DFT results

With HSE06, we obtain for the Cr interstitial complexed with a substitutional Al dopant in diamond cubic Si (Fd-3m) (charge +1, spin 2, about Cs symmetry, nucleus: Si with 4 Si at 2.33 to 2.41 Å and 1 Cr at 2.55 Å, 2.55 Å from the atom with the most spin) (remark: the isotropic part lacks core polarization) an isotropic ²⁹Si hyperfine parameter A_iso of 8.79 MHz and an anisotropic HF interaction constant b for ²⁹Si (defined by A∥ = a + 2b) of 0.68 MHz.